| formula | symmetry | theory | result |
|---|---|---|---|
| Y3ScO6 | R3 | PBEsol | V/N 13.5 Å^3/atom |
| rhombohedral In7P2As5 | R3m | r²SCAN | lattice parameter a 4.278 angstrom; c lattice constant 73.36 angstrom; crystallographic density D_x 5.313 g/cc; average nearest-neighbor distance 2.606 angstrom |